{"formula": "RhNiP", "sg": "P4/nmm, #129", "case": "r²SCAN geometry", "xc": "LAK + Boltzmann transport with a constant mean free path", "remark": "not checked against measurements", "transverse orbital magnetoresistance Δρ/ρ (averaged over three axes, with field times mean free path at 100 T nm) [%]": 1.0, "transverse orbital magnetoresistance Δρ/ρ (averaged over three axes, with field times mean free path at 1000 T nm) [%]": 39, "longitudinal orbital magnetoresistance Δρ/ρ (averaged over three axes, with field times mean free path at 100 T nm) [%]": 0.94, "longitudinal orbital magnetoresistance Δρ/ρ (averaged over three axes, with field times mean free path at 1000 T nm) [%]": 23}
{"formula": "RhB", "sg": "P6₃/mmc, #194", "case": "r²SCAN geometry", "xc": "r2SCAN + spin-orbit coupling + Boltzmann transport with a constant mean free path", "remark": "not checked against measurements", "transverse orbital magnetoresistance Δρ/ρ (averaged over three axes, with field times mean free path at 100 T nm) [%]": 0.42, "transverse orbital magnetoresistance Δρ/ρ (averaged over three axes, with field times mean free path at 1000 T nm) [%]": 28, "longitudinal orbital magnetoresistance Δρ/ρ (averaged over three axes, with field times mean free path at 100 T nm) [%]": 0.18, "longitudinal orbital magnetoresistance Δρ/ρ (averaged over three axes, with field times mean free path at 1000 T nm) [%]": 12}
{"formula": "Au₂Lu₅Te₂", "sg": "Cmce, #64", "case": "crystal structure from r²SCAN, cell edges b, c, a in order of increasing length", "xc": "LAK + Boltzmann transport with a constant mean free path", "remark": "not checked against measurements; without dispersion, so weakly bound layers or chains may lie too far apart", "transverse orbital magnetoresistance Δρ/ρ (averaged over three axes, with field times mean free path at 100 T nm) [%]": 4.0, "transverse orbital magnetoresistance Δρ/ρ (averaged over three axes, with field times mean free path at 1000 T nm) [%]": 94, "longitudinal orbital magnetoresistance Δρ/ρ (averaged over three axes, with field times mean free path at 100 T nm) [%]": 2.0, "longitudinal orbital magnetoresistance Δρ/ρ (averaged over three axes, with field times mean free path at 1000 T nm) [%]": 31}
{"formula": "L21 GaCu₂Sc", "case": "r²SCAN geometry", "xc": "PBEsol + Boltzmann transport with a constant mean free path", "remark": "not checked against measurements", "transverse orbital magnetoresistance Δρ/ρ (averaged over three axes, with field times mean free path at 100 T nm) [%]": 0.75, "transverse orbital magnetoresistance Δρ/ρ (averaged over three axes, with field times mean free path at 1000 T nm) [%]": 39, "longitudinal orbital magnetoresistance Δρ/ρ (averaged over three axes, with field times mean free path at 100 T nm) [%]": 0.24, "longitudinal orbital magnetoresistance Δρ/ρ (averaged over three axes, with field times mean free path at 1000 T nm) [%]": 5.3}
{"formula": "K", "sg": "Cmcm, #63", "case": "crystal structure from r²SCAN, cell edges a, b, c in order of increasing length", "xc": "r2SCAN + Boltzmann transport with a constant mean free path", "remark": "not checked against measurements; in the main functional it relaxed into a higher symmetry", "transverse orbital magnetoresistance Δρ/ρ (averaged over three axes, with field times mean free path at 100 T nm) [%]": 0.60, "transverse orbital magnetoresistance Δρ/ρ (averaged over three axes, with field times mean free path at 1000 T nm) [%]": 8.3, "longitudinal orbital magnetoresistance Δρ/ρ (averaged over three axes, with field times mean free path at 100 T nm) [%]": 0.005, "longitudinal orbital magnetoresistance Δρ/ρ (averaged over three axes, with field times mean free path at 1000 T nm) [%]": 0.009}
{"formula": "B₁₃C₂", "sg": "R-3m, #166", "case": "r²SCAN geometry", "xc": "HSE06 + Boltzmann transport with a constant mean free path", "remark": "not checked against measurements", "transverse orbital magnetoresistance Δρ/ρ (averaged over three axes, with field times mean free path at 100 T nm) [%]": 0.67, "transverse orbital magnetoresistance Δρ/ρ (averaged over three axes, with field times mean free path at 1000 T nm) [%]": 27, "longitudinal orbital magnetoresistance Δρ/ρ (averaged over three axes, with field times mean free path at 100 T nm) [%]": 0.45, "longitudinal orbital magnetoresistance Δρ/ρ (averaged over three axes, with field times mean free path at 1000 T nm) [%]": 17}
{"formula": "Zn₂BaSi₂", "sg": "I4/mmm, #139", "case": "r²SCAN geometry", "xc": "HSE06 + Boltzmann transport with a constant mean free path", "remark": "not checked against measurements", "transverse orbital magnetoresistance Δρ/ρ (averaged over three axes, with field times mean free path at 100 T nm) [%]": 3.7, "transverse orbital magnetoresistance Δρ/ρ (averaged over three axes, with field times mean free path at 1000 T nm) [%]": 75, "longitudinal orbital magnetoresistance Δρ/ρ (averaged over three axes, with field times mean free path at 100 T nm) [%]": 2.1, "longitudinal orbital magnetoresistance Δρ/ρ (averaged over three axes, with field times mean free path at 1000 T nm) [%]": 25}
{"formula": "B2 PdBe", "sg": "Pm-3m", "case": "r2SCAN structure", "xc": "LAK + Boltzmann transport with a constant mean free path", "remark": "not checked against measurements; the lattice has imaginary phonons at 295 K in one or more functionals", "transverse orbital magnetoresistance Δρ/ρ (averaged over three axes, with field times mean free path at 100 T nm) [%]": 0.67, "transverse orbital magnetoresistance Δρ/ρ (averaged over three axes, with field times mean free path at 1000 T nm) [%]": 21, "longitudinal orbital magnetoresistance Δρ/ρ (averaged over three axes, with field times mean free path at 100 T nm) [%]": 0.076, "longitudinal orbital magnetoresistance Δρ/ρ (averaged over three axes, with field times mean free path at 1000 T nm) [%]": 2.3}
{"formula": "Ag₂Y", "sg": "I4/mmm, #139", "case": "r²SCAN geometry", "xc": "PBEsol + Boltzmann transport with a constant mean free path", "remark": "not checked against measurements", "transverse orbital magnetoresistance Δρ/ρ (averaged over three axes, with field times mean free path at 100 T nm) [%]": 0.63, "transverse orbital magnetoresistance Δρ/ρ (averaged over three axes, with field times mean free path at 1000 T nm) [%]": 24, "longitudinal orbital magnetoresistance Δρ/ρ (averaged over three axes, with field times mean free path at 100 T nm) [%]": 0.31, "longitudinal orbital magnetoresistance Δρ/ρ (averaged over three axes, with field times mean free path at 1000 T nm) [%]": 14}
{"formula": "La3TlC", "sg": "Pm-3m", "case": "r2SCAN structure", "xc": "HSE06 + Boltzmann transport with a constant mean free path", "remark": "not checked against measurements", "transverse orbital magnetoresistance Δρ/ρ (averaged over three axes, with field times mean free path at 100 T nm) [%]": 6.1, "transverse orbital magnetoresistance Δρ/ρ (averaged over three axes, with field times mean free path at 1000 T nm) [%]": 130, "longitudinal orbital magnetoresistance Δρ/ρ (averaged over three axes, with field times mean free path at 100 T nm) [%]": 2.9, "longitudinal orbital magnetoresistance Δρ/ρ (averaged over three axes, with field times mean free path at 1000 T nm) [%]": 24}
{"formula": "ZrB₁₂", "sg": "Fm-3m, #225", "case": "r²SCAN geometry", "xc": "PBEsol + Boltzmann transport with a constant mean free path", "remark": "not checked against measurements", "transverse orbital magnetoresistance Δρ/ρ (averaged over three axes, with field times mean free path at 100 T nm) [%]": 0.27, "transverse orbital magnetoresistance Δρ/ρ (averaged over three axes, with field times mean free path at 1000 T nm) [%]": 12, "longitudinal orbital magnetoresistance Δρ/ρ (averaged over three axes, with field times mean free path at 100 T nm) [%]": 0.13, "longitudinal orbital magnetoresistance Δρ/ρ (averaged over three axes, with field times mean free path at 1000 T nm) [%]": 5.2}
{"formula": "Au₄Lu", "sg": "I4/m, #87", "case": "r²SCAN geometry", "xc": "PBEsol + Boltzmann transport with a constant mean free path", "remark": "not checked against measurements", "transverse orbital magnetoresistance Δρ/ρ (averaged over three axes, with field times mean free path at 100 T nm) [%]": 1.1, "transverse orbital magnetoresistance Δρ/ρ (averaged over three axes, with field times mean free path at 1000 T nm) [%]": 33, "longitudinal orbital magnetoresistance Δρ/ρ (averaged over three axes, with field times mean free path at 100 T nm) [%]": 0.78, "longitudinal orbital magnetoresistance Δρ/ρ (averaged over three axes, with field times mean free path at 1000 T nm) [%]": 20}
{"formula": "A15 Mo₃Ge", "case": "r²SCAN geometry", "xc": "r2SCAN + Boltzmann transport with a constant mean free path", "remark": "not checked against measurements", "transverse orbital magnetoresistance Δρ/ρ (averaged over three axes, with field times mean free path at 100 T nm) [%]": 2.2, "transverse orbital magnetoresistance Δρ/ρ (averaged over three axes, with field times mean free path at 1000 T nm) [%]": 38, "longitudinal orbital magnetoresistance Δρ/ρ (averaged over three axes, with field times mean free path at 100 T nm) [%]": 0.33, "longitudinal orbital magnetoresistance Δρ/ρ (averaged over three axes, with field times mean free path at 1000 T nm) [%]": 3.2}
{"formula": "CdZr₂", "sg": "I4/mmm, #139", "case": "r²SCAN geometry", "xc": "HSE06 + Boltzmann transport with a constant mean free path", "remark": "not checked against measurements", "transverse orbital magnetoresistance Δρ/ρ (averaged over three axes, with field times mean free path at 100 T nm) [%]": 1.2, "transverse orbital magnetoresistance Δρ/ρ (averaged over three axes, with field times mean free path at 1000 T nm) [%]": 46, "longitudinal orbital magnetoresistance Δρ/ρ (averaged over three axes, with field times mean free path at 100 T nm) [%]": 0.60, "longitudinal orbital magnetoresistance Δρ/ρ (averaged over three axes, with field times mean free path at 1000 T nm) [%]": 15}
{"formula": "ZrCuSi2", "sg": "P4/nmm", "case": "r2SCAN structure", "xc": "r2SCAN + spin-orbit coupling + Boltzmann transport with a constant mean free path", "remark": "not checked against measurements", "transverse orbital magnetoresistance Δρ/ρ (averaged over three axes, with field times mean free path at 100 T nm) [%]": 2.6, "transverse orbital magnetoresistance Δρ/ρ (averaged over three axes, with field times mean free path at 1000 T nm) [%]": 58, "longitudinal orbital magnetoresistance Δρ/ρ (averaged over three axes, with field times mean free path at 100 T nm) [%]": 1.1, "longitudinal orbital magnetoresistance Δρ/ρ (averaged over three axes, with field times mean free path at 1000 T nm) [%]": 17}
{"formula": "Cu₂TlTe₂", "sg": "I4/mmm, #139", "case": "r²SCAN geometry", "xc": "r2SCAN + spin-orbit coupling + Boltzmann transport with a constant mean free path", "remark": "not checked against measurements", "transverse orbital magnetoresistance Δρ/ρ (averaged over three axes, with field times mean free path at 100 T nm) [%]": 0.97, "transverse orbital magnetoresistance Δρ/ρ (averaged over three axes, with field times mean free path at 1000 T nm) [%]": 42, "longitudinal orbital magnetoresistance Δρ/ρ (averaged over three axes, with field times mean free path at 100 T nm) [%]": 0.65, "longitudinal orbital magnetoresistance Δρ/ρ (averaged over three axes, with field times mean free path at 1000 T nm) [%]": 22}
{"formula": "Au₄Zr", "sg": "Pnma, #62", "case": "DFT-r2SCAN optimised structure, b0 < a0 < c0", "xc": "r2SCAN + spin-orbit coupling + Boltzmann transport with a constant mean free path", "remark": "not checked against measurements", "transverse orbital magnetoresistance Δρ/ρ (averaged over three axes, with field times mean free path at 100 T nm) [%]": 2.6, "transverse orbital magnetoresistance Δρ/ρ (averaged over three axes, with field times mean free path at 1000 T nm) [%]": 70, "longitudinal orbital magnetoresistance Δρ/ρ (averaged over three axes, with field times mean free path at 100 T nm) [%]": 0.93, "longitudinal orbital magnetoresistance Δρ/ρ (averaged over three axes, with field times mean free path at 1000 T nm) [%]": 14}
{"formula": "B2 ZnAu", "sg": "Pm-3m, #221", "case": "r²SCAN geometry", "xc": "PBEsol + Boltzmann transport with a constant mean free path", "remark": "not checked against measurements; the lattice has imaginary phonons at 295 K in one or more functionals", "transverse orbital magnetoresistance Δρ/ρ (averaged over three axes, with field times mean free path at 100 T nm) [%]": 0.40, "transverse orbital magnetoresistance Δρ/ρ (averaged over three axes, with field times mean free path at 1000 T nm) [%]": 16, "longitudinal orbital magnetoresistance Δρ/ρ (averaged over three axes, with field times mean free path at 100 T nm) [%]": 0.15, "longitudinal orbital magnetoresistance Δρ/ρ (averaged over three axes, with field times mean free path at 1000 T nm) [%]": 5.8}
{"formula": "CaPb3", "sg": "Pm-3m", "case": "r2SCAN structure", "xc": "LAK + Boltzmann transport with a constant mean free path", "remark": "not checked against measurements; the lattice has imaginary phonons at 295 K in one or more functionals", "transverse orbital magnetoresistance Δρ/ρ (averaged over three axes, with field times mean free path at 100 T nm) [%]": 7.7, "transverse orbital magnetoresistance Δρ/ρ (averaged over three axes, with field times mean free path at 1000 T nm) [%]": 140, "longitudinal orbital magnetoresistance Δρ/ρ (averaged over three axes, with field times mean free path at 100 T nm) [%]": 2.2, "longitudinal orbital magnetoresistance Δρ/ρ (averaged over three axes, with field times mean free path at 1000 T nm) [%]": 16}
{"formula": "Pt₃Ge", "sg": "I4/mcm, #140", "case": "r²SCAN geometry", "xc": "LAK + Boltzmann transport with a constant mean free path", "remark": "not checked against measurements; the lattice has imaginary phonons at 295 K in one or more functionals", "transverse orbital magnetoresistance Δρ/ρ (averaged over three axes, with field times mean free path at 100 T nm) [%]": 4.3, "transverse orbital magnetoresistance Δρ/ρ (averaged over three axes, with field times mean free path at 1000 T nm) [%]": 140, "longitudinal orbital magnetoresistance Δρ/ρ (averaged over three axes, with field times mean free path at 100 T nm) [%]": 1.0, "longitudinal orbital magnetoresistance Δρ/ρ (averaged over three axes, with field times mean free path at 1000 T nm) [%]": 12}
{"formula": "CuSrP", "sg": "P6₃/mmc, #194", "case": "r²SCAN geometry", "xc": "PBEsol + Boltzmann transport with a constant mean free path", "remark": "not checked against measurements; it has a gap, or nearly one, in some functional, so may be no metal", "transverse orbital magnetoresistance Δρ/ρ (averaged over three axes, with field times mean free path at 100 T nm) [%]": 1.6, "transverse orbital magnetoresistance Δρ/ρ (averaged over three axes, with field times mean free path at 1000 T nm) [%]": 110, "longitudinal orbital magnetoresistance Δρ/ρ (averaged over three axes, with field times mean free path at 100 T nm) [%]": 0.056, "longitudinal orbital magnetoresistance Δρ/ρ (averaged over three axes, with field times mean free path at 1000 T nm) [%]": 1.4}
{"formula": "TaIrSi", "sg": "Pnma", "case": "r2SCAN structure, axes b < a < c", "xc": "PBEsol + Boltzmann transport with a constant mean free path", "remark": "not checked against measurements", "transverse orbital magnetoresistance Δρ/ρ (averaged over three axes, with field times mean free path at 100 T nm) [%]": 1.9, "transverse orbital magnetoresistance Δρ/ρ (averaged over three axes, with field times mean free path at 1000 T nm) [%]": 67, "longitudinal orbital magnetoresistance Δρ/ρ (averaged over three axes, with field times mean free path at 100 T nm) [%]": 0.78, "longitudinal orbital magnetoresistance Δρ/ρ (averaged over three axes, with field times mean free path at 1000 T nm) [%]": 17}
{"formula": "BeHfSi", "sg": "P6₃/mmc, #194", "case": "r²SCAN geometry", "xc": "r2SCAN + Boltzmann transport with a constant mean free path", "remark": "not checked against measurements", "transverse orbital magnetoresistance Δρ/ρ (averaged over three axes, with field times mean free path at 100 T nm) [%]": 8.8, "transverse orbital magnetoresistance Δρ/ρ (averaged over three axes, with field times mean free path at 1000 T nm) [%]": 170, "longitudinal orbital magnetoresistance Δρ/ρ (averaged over three axes, with field times mean free path at 100 T nm) [%]": 5.8, "longitudinal orbital magnetoresistance Δρ/ρ (averaged over three axes, with field times mean free path at 1000 T nm) [%]": 62}
{"formula": "ReNbSi", "sg": "Ima2, #46", "case": "after r2SCAN structural relaxation, unit cell with c < a < b", "xc": "HSE06 + Boltzmann transport with a constant mean free path", "remark": "not checked against measurements", "transverse orbital magnetoresistance Δρ/ρ (averaged over three axes, with field times mean free path at 100 T nm) [%]": 1.2, "transverse orbital magnetoresistance Δρ/ρ (averaged over three axes, with field times mean free path at 1000 T nm) [%]": 49, "longitudinal orbital magnetoresistance Δρ/ρ (averaged over three axes, with field times mean free path at 100 T nm) [%]": 0.28, "longitudinal orbital magnetoresistance Δρ/ρ (averaged over three axes, with field times mean free path at 1000 T nm) [%]": 6.2}